First-principles data

According to r2SCAN meta-GGA, TiTaC [P3m1] has a log moment slope with log volume of 0.98 and a hydrostatic bulk modulus of 205 GPa. According to r2SCAN meta-GGA, EuPtGa [Pnma] has a log moment slope with log volume of 0.05 and a hydrostatic bulk modulus of 89.7 GPa.